First-principles data

formula & symmetry & case & functional & result \\
\hline
ordered CaGa₀.₅Al₀.₅ & Cmcm & lead substituting for gallium (Pb_Ga), substituted fraction x = 1/8 & r²SCAN+SOC & density of states within about 0.4 eV of the Fermi level 0.558 states/eV per atom \\
Pt₅Sn & C2/m & neutral interstitial boron (Bᵢ), 36-atom host supercell & DFT (r2SCAN) & density of states within about 0.4 eV of the Fermi level 0.657 states/eV per atom \\
Ta₄Mo₃Ir & Pmmm & neutral iridium vacancy (V_Ir), 32-atom host supercell & HISS & density of states within about 0.4 eV of the Fermi level 0.479 states/eV per atom \\
Ir₂PdZn₄ & I4/mmm & copper substituting for palladium (Cu_Pd), substituted fraction x = 1/4 & DFT (PBEsol) & density of states within about 0.4 eV of the Fermi level 0.272 states/eV per atom \\
Y₆Bi₂Sb₃Te & C2/m & neutral native yttrium interstitial (Yᵢ), 36-atom host supercell & r²SCAN+D3(BJ)-ATM & density of states within about 0.4 eV of the Fermi level 0.375 states/eV per atom \\
Pt₃Pd₅ & R3̄m & gold substituting for palladium (Au_Pd) (site 3 of 3), substituted fraction x = 1/20 & AM05 & density of states within about 0.4 eV of the Fermi level 1.640 states/eV per atom \\
Ti₂NbN₃ & Immm & -2% biaxial strain in the (010) plane & DFT (PBEsol) & density of states within about 0.4 eV of the Fermi level 0.405 states/eV per atom \\
Lu8C3N & R-3m & - & BEEF-vdW & density of states within about 0.4 eV of the Fermi level 0.599 states/eV per atom \\
YNiZn₄ & P6̄m2 & gallium substituting for zinc (Ga_Zn) (8-fold site), doped with 12.5% gallium & hybrid DFT (HSE06) & density of states within about 0.4 eV of the Fermi level 0.376 states/eV per atom \\
MgCr₃Fe₂O₈ & R3m & neutral oxygen vacancy (V_O) (next to 2 Cr and 2 Fe), 28-atom host supercell & DFT (r2SCAN) & density of states within about 0.4 eV of the Fermi level 0.214 states/eV per atom; spin polarisation near the Fermi level 10.13 %; net spin moment of the cell 16.79 μB; largest spin moment on one atom 3.726 μB \\
Sr₃Ag₂Ga₇ & C2/m & - & MS0 & density of states within about 0.4 eV of the Fermi level 0.366 states/eV per atom \\
TiNi₂Cu & P4/mmm & neutral nickel-on-copper antisite defect (Ni_Cu), 32-atom host supercell & hybrid DFT (HSE06) & density of states within about 0.4 eV of the Fermi level 0.268 states/eV per atom \\